HSE predicts that a vacant P lattice site in cubic aluminum phosphide (charge +1) (remark: a lower structure may have been missed; this charge state may not be the stable one) has a distance from the vacant site to Al (the 4 nearest Al) of 2.34 Å.